{"formula": "O adsorbed on monolayer Zr on Hf(0001) under +0.7% strain", "xc": "BEEF-vdW (Quantum ESPRESSO, free layers: 2, k points: 12, layers: 4)", "oxygen adsorption energy for the coverage step from 1/2 to 1 ML [eV]": -5.01}
{"formula": "oxygen adsorbed on V(110) strained by +2%", "xc": "r²SCAN (VASP, four layers)", "oxygen adsorption energy for the coverage step from 1/2 to 1 ML [eV]": -4.00}